DFT results

When calcium fluoride [Fm3̄m] is calculated with GGA-PBEsol, the polycrystalline longitudinal sound velocity is 6.654 km s⁻¹, the S-wave velocity of the polycrystalline material is 3.602 km s⁻¹ and the Debye temperature from elastic constants is 504.9 K. In the lab, CaF2 (Fm-3m) shows a longitudinal speed of sound of 6.696 km/s (273.1 K, Hill average of single-crystal constants), a transverse speed of sound of 3760 m/s and a Debye temperature of 470 K (calorimetric, fit at T near theta/2).
When ordered GaTe₀.₇₅Se₀.₂₅ [Pm] (under +1.5% shear between [100] and [010]) is calculated with HSE06+D3(BJ), the lowest zone-centre optic mode frequency (negative when imaginary) is 50.10 cm⁻¹.